With r2SCAN+D3(BJ)-ATM, we obtain for ordered Zr0.5Ti2.5O (#44) (remark: doubtful: the cell and its end members may not have kept one structure) an energy of mixing from Zr3O and Ti3O in the R-3c structure of -2.993 meV/atom.